Computed values

crystal, space group, system, functional, result
PtGeTe, P213, -, Slack's formula on r2SCAN+rVV10's elastic constants, phonon thermal conductivity at T = 300 K (Slack model) 10.9 W m⁻¹ K⁻¹
monoclinic LaAg3Au, #11, (10-2) surface plane, r2SCAN, specific surface energy 0.88 J m⁻²
monoclinic Ni7Si3, #12, (510) surface plane, RPBE, adsorption energy of intact N2 (RPBE) -0.24 eV
CdZn3Te4, I-42m, (001) surface, r2SCAN+rVV10, specific surface energy 0.51 J m⁻²